Calculations on cobalt substituting for silicon (Co$_\text{Si}$) in 4H-SiC (4H polytype, charge 0, spin 1/2, on the hexagonal site of Si, about Cs symmetry, nucleus: Si with 4 C at 1.88 to 1.90 Å, 3.06 Å from the atom with the most spin, mean of 4 alike) with HSE06 (remark: may be spin-contaminated; the isotropic part lacks core polarization) yield an eigenvalue of A(²⁹Si) closest to zero of -10.4 MHz, a median-magnitude eigenvalue of A(²⁹Si) of -11.7 MHz and a silicon-29 hyperfine interaction along the principal axis of strongest coupling of -13.5 MHz. Calculations on antimony substituting for silicon (Sb$_\text{Si}$) in beta-Si$_{3}$N$_{4}$ (charge 0, spin 1/2, about Cs symmetry, nucleus: Si with 4 N at 1.70 to 1.73 Å, 3.23 Å from the atom with the most spin) with HSE06 (remark: this charge is never the stable one; the isotropic part lacks core polarization) yield an eigenvalue of A(²⁹Si) closest to zero of -8.87 MHz, a median-magnitude eigenvalue of A(²⁹Si) of -8.93 MHz and a silicon-29 hyperfine interaction along the principal axis of strongest coupling of -12.2 MHz. With HSE06, we obtain for the carbon-antimony pair (C$_\text{Si}$–Sb$_\text{Si}$) in diamond cubic Si (Fd$\bar{3}$m) (charge 0, spin 1/2, about C3v symmetry, nucleus: Si with 3 Si at 2.34 Å and 1 Sb at 2.57 Å, 4.32 Å from the atom with the most spin, mean of 3 alike) (remark: the isotropic part lacks core polarization) an eigenvalue of A(²⁹Si) closest to zero of -5.57 MHz, a median-magnitude eigenvalue of A(²⁹Si) of -6.31 MHz and a silicon-29 hyperfine interaction along the principal axis of strongest coupling of -17.4 MHz. Calculations on the aluminum-arsenic pair (Al$_\text{Si}$–As$_\text{Si}$) in α-quartz SiO$_{2}$ (P3$_{2}$21) (charge +1, spin 1/2, about C1 symmetry, nucleus: Si with 4 O at 1.59 to 1.68 Å, 1.68 Å from the atom with the most spin) with HSE06 (remark: HSE06, which gave the structure, may spread the hole too far; the isotropic part lacks core polarization) yield an eigenvalue of A(²⁹Si) closest to zero of 26.8 MHz, a median-magnitude eigenvalue of A(²⁹Si) of 28.4 MHz and a silicon-29 hyperfine interaction along the principal axis of strongest coupling of 29.8 MHz.